r²SCAN-D4//ωB97X-D3(BJ) predicts that the gas-phase ion-pair formation e⁻ + Ru(allyl)Cl(CO)3 → RuCl(CO)3⁻ + allyl⁺ + e⁻ (remark: not checked against measurements) has a thermochemical threshold energy at 0 K of 7.78 eV.